Calculated properties

first transition state for Ge-O bond cleavage by HF with H₃O⁺ in the GeO₂ cluster model Ge(OGeH₃)(OH)₂-OGeH₃ in water, 3 further explicit waters, etchant at 1 mol/L, its parts already together, associative path; at this point: Ge-F forms and H transfer by B3LYP-D4/C-PCM -> Ge–O distance to the leaving group 1.757 Å, imag. freq. (abs. value) 129 cm^-1, r(Ge–F, forming) 2.428 Å, forming bond–leaving group bond angle 83 °
hydroxylated wurtzite ZnO(0001), with 5.6 bridging OH per nm², Cl atom (in Cl4Ta; bonded to Ta, and to Zn of the surface) of reacted TaCl5 (split into Cl4Ta (on O and Zn) and Cl (on Zn)), coverage 0.92 per nm² by PBEsol ΔSCF on r²SCAN+rVV10 geometries (remark: its lab check passed, but had no case like this; the slab has an unscreened polarization field; the slab's own field lowers the top's lines by roughly 0.2 eV against the substrate's; other products may be lower) -> Cl 2p3/2 core ionization energy (relative to the vacuum level of the surface with no adsorbate, calibrated using one experimental peak) 201.83 eV
polar orthorhombic (Pca21) HfO2 with Y on 3.12% of the cation sites and H on 1.56% of the anion sites, stress-free, one quasi-random Hf31YO63H cell, uniform polarization reversal with the polar and spacer layers swapping roles by r2SCAN (remark: not checked against measurements) -> energy of the switched state relative to the initial state, with the dopant sites unchanged 10.7 meV per formula unit, P_sp (half the switching charge along c) 50.6 μC cm⁻²
alpha-Ge, substitutional Ir, charge state q = 0, spin S = 1/2 by HSE06 (partly with r²SCAN force constants) + T-matrix and Boltzmann transport (remark: the same calculation in r2SCAN missed its lab check; leaves out scattering by the defect's spin or reorientation; from a small supercell, whose images affect the defect strongly) -> k_L (300 K, defect conc. 1e17 cm⁻³) 66.2 W/mK, lattice thermal conductivity κ_L (300 K, 1e18 defects/cm³) 63.8 W/mK, phonon contribution to the thermal conductivity at 300 K with 1 × 10¹⁹ defects per cm³ 52.7 W/mK, 300 K lattice thermal conductivity at a defect density of 1E20 cm-3 29.6 W/mK, κ_ph (T = 300 K, n_def = 1 × 10²¹ cm⁻³) 10.6 W/mK
monoclinic HfO₂, S–F defect pair (S_O–Fᵢ), charge 0, spin 1/2, on the O site with 3 Hf at a mean 2.08 Å, about C1 symmetry, nucleus: Hf with 7 O at 2.10 to 2.25 Å and 1 S at 2.55 Å, 2.55 Å from the atom with the most spin by HSE06 (remark: this charge is never the stable one; the isotropic part lacks core polarization) -> isotropic component of the ¹⁷⁷Hf hyperfine tensor -11.4 MHz, axial part (A∥ − A_iso)/2 of the ¹⁷⁷Hf hyperfine tensor 0.58 MHz
[TeO(OH)₂(H₂O)₂](aq) + C₆H₆O₂ ⇌ [Te(C₆H₄O₂)(OH)₂(H₂O)](aq) + 2 H₂O, ligand, in any protonation state: catecholate by PBE0-D3(BJ)/SMD//B3LYP-D4 with 12 explicit outer waters (remark: not checked against measurements, and ωB97M-V/SMD's mean absolute error on binding constants is 2.5 log units) -> log K at 25 °C 0.4
amorphous In-Zn oxide (In:Zn = 1:3), Zn atom (bonded to 4 O; 3.74 Å from the defect) at interstitial H (charge -1; as H on metal; nearest metals Zn at 1.6 Å, In at 1.9 Å, Zn at 2.7 Å, Zn at 3.0 Å and Zn at 3.1 Å) by LAK on r²SCAN geometries (remark: such values missed their lab check; a learned potential made the glass; usually not the lowest form at this charge) -> ⁶⁷Zn C_Q -30.5 MHz
InAl7N8 (Cm), B on N's site, an ordered alloy, on the 2a site with 4 Al neighbours at a mean 1.94 Å by r2SCAN (remark: the spin is unsure) -> N_unpaired (q = +6) 0.0